Calculated properties

Task: estimate the anisotropic Eliashberg theory in r2SCAN result for ZrMoN [P4/nmm].
Answer: superconducting temperature by anisotropic Eliashberg theory in r2SCAN, with any correction for spin-orbit coupling 1.9 K

Q: What does revTPSS give for TcIr4 [I4/m]?
A: The volume is 14.0 Å³ per atom.

Q: What does r2SCAN give for a (1 0 1) slab of Ba4UN4 [C2/m]?
A: The surface energy is 0.37 J/m².

Q: What does G₀W₀@r2SCAN give for Ta2S3 [P21/m]?
A: The lifetime of electrons at 2 eV by G0W0 is 5.2 fs, the inelastic mean free path of electrons at 2 eV by G0W0 is 1.7 nm, the inelastic mean free path of electrons at 5 eV by G0W0 is 0.6 nm, the lifetime of holes at 2 eV by G0W0 is 2.9 fs and the inelastic mean free path of holes at 2 eV by G0W0 is 0.83 nm.

Q: What does r2SCAN+rVV10, from the Fermi surface give for Ba3HgTl [Cmcm]?
A: The mean plasma frequency is 2.62 eV.

Q: What does r2SCAN give for μ-Nb6Co7 [R-3m] (remark: the magnetic order is undecided)?
A: The net moment is 0.00 μB per atom.

Task: estimate the r2SCAN result for a (1 0 2) slab of Sc3GaS [Pnma].
Answer: work function 3.72 eV

Q: What does r2SCAN give for the (010) surface of Pt5Ge [C2/m]?
A: The surface energy is 1.42 J/m².

Q: What does HSE06 give for Sr5Bi2O2 [P4/mmm]?
A: The net moment is 0.00 μB per atom.

Task: estimate the r2SCAN+rVV10 result for monoclinic MnSb2S4 [C2/m].
Answer: bulk modulus 30 GPa

Q: What does r2SCAN give for Hf3FeCo8 [R3m]?
A: The bulk modulus is 185 GPa.

Task: estimate the AMSET without the carriers' screening of phonons (r2SCAN's bands fitted to HSE06's, with spin-orbit coupling) result for Sr2P2Se6 [P21/c].
Answer: mobility of holes at 600 K by AMSET 1 cm²/(V s), peak power factor with holes at 600 K by AMSET 2.3 μW/(cm K²), Seebeck coefficient with 10¹⁹ holes per cm³ at 600 K by AMSET 513 μV/K, peak figure of merit with holes at 600 K for an assumed lattice 0.13, mobility of holes at 600 K by AMSET along the second-best axis 1 cm²/(V s) and rate at which polar phonons scatter holes in the pure crystal at 600 K 469.3 per ps

Task: estimate the Boltzmann equation in r2SCAN result for CaSeO3 [Pnma].
Answer: share of the lattice thermal conductivity that is tunnelling between modes at 300 K by the Boltzmann equation in r2SCAN 6.82 %, ratio of the best direction's lattice thermal conductivity to the worst's at 300 K by the Boltzmann equation in r2SCAN 1.16, lattice thermal conductivity in its worst direction at 300 K by the Boltzmann equation in r2SCAN 4.50 W/(m K), mean width of the phonons, as a share of their frequency, at 300 K by the Boltzmann equation in r2SCAN 2.12 % and mean lattice thermal conductivity in r2SCAN at 300 K 4.91 W/(m K)

Q: What does r2SCAN give for YPtGa [Pnma]?
A: The Fermi velocity is 4.78 10⁵ m/s.

Q: What does r2SCAN with the gap of HSE06, with independent particles give for Mg2SnSe4 [Pnma]?
A: The highest principal refractive index at 532 nm is 2.98.

Q: What does r2SCAN, intrinsic part, bands filled at 300 K give for Zr2NiGa3 [Cm]?
A: The spin Hall conductivity in r2SCAN with the spin along its own flow is 190 ħ/e S/cm and the spin Hall conductivity in r2SCAN is -2 ħ/e S/cm.

Q: What does r2SCAN+rVV10 give for the (11-20) surface of TeO3 [R-3c]?
A: The surface energy is 1.63 J/m².

Task: estimate the PBEsol, on the structure from r2SCAN, of the electrons alone, at long wavelengths result for GdCrO3 [Pnma].
Answer: refractive index in PBEsol 2.698 and birefringence in PBEsol 0.057

Task: estimate the r2SCAN+rVV10 result for a (0 0 1) slab of Pt4Si [P4/nmm].
Answer: surface energy 2.18 J/m²

Task: estimate the r2SCAN with independent particles and HSE06's gap, where absorption reaches 1 per μm result for CsSb2F7 [C2/c] (gap: HSE06, wavelength: 589, thickness: 500) (remark: 0.44 eV above the gap).
Answer: photon energy at which absorption reaches 1 per μm 6.09 eV

Task: estimate the r2SCAN's bands fitted to HSE06's (with spin-orbit coupling) result for 1T-HfSe2 [P-3m1] (temperature: 600, bands: hse06, carriers: holes, doping: 19).
Answer: band gap of the bands used, in HSE06 with spin-orbit coupling 0.96 eV

Q: What does HSE06 give for Cs2Mg3Te4 [Ibam]?
A: The strength of the strongest infrared line in HSE06 is 563 km/mol per formula unit, the strength per volume of all the infrared lines in HSE06 is 4.44 km/mol per Å³, the share of the strongest infrared line in the strength of all, in HSE06 is 36 % and the highest vibration at Γ, without the longitudinal shift, in HSE06 is 303 cm⁻¹.

Task: estimate the r2SCAN+rVV10 result for a (0 0 1) slab of CaNi2Ge2 [I4/mmm] (spin polarization neglected).
Answer: surface energy 1.38 J/m²

Q: What does r2SCAN+rVV10 give for Zr4AuIn3 [P4/mmm]?
A: The volume is 21.1 Å³ per atom.

Task: estimate the r2SCAN result for Sc6VO12 [R-3].
Answer: largest atomic moment 0.11 μB, magnetisation 0.06 T, size of the spin polarisation at Fermi level 91 % and lead of parallel spins over the best other order 29 meV per magnetic atom

Q: What does r2SCAN, from the Fermi surface give for SrCa2Rh [Cmcm]?
A: The mean plasma frequency is 2.99 eV.

Task: estimate the an index that was given by hand result for Ir2Si [Pnma] (gap: HSE06, wavelength: 248, period: 100, width: 30, height: 150) (remark: with an index that was given by hand).
Answer: wire-grid extinction ratio at 248 nm 29.8 dB, wire-grid transmittance at 248 nm 50 %, film's refractive index n at 248 nm 1.97 and film's extinction coefficient k at 248 nm 2.81

Task: estimate the r2SCAN result for SrPtZn [Pnma].
Answer: density 8.86 g/cm³, energy above competing phases 6 meV/atom, cohesive energy 3.75 eV/atom and states at Fermi level 0.30 per eV per atom

Task: estimate the r2SCAN+rVV10 result for BaMg2S3 [Cmcm] (remark: without LO-TO splitting).
Answer: top optical phonon 411 cm⁻¹

Task: estimate the strained cells' levels (r2SCAN, without spin-orbit coupling) result for LaTaO4 [Cmc21].
Answer: holes' deformation potential 2.3 eV

Q: What does r2SCAN give for Tm4B6O15 [C2/c]?
A: The energy of formation is -3.23 eV per atom.

Q: What does r2SCAN+rVV10 give for CdZn4Te5 [P3m1]?
A: The volume is 29.4 Å³ per atom.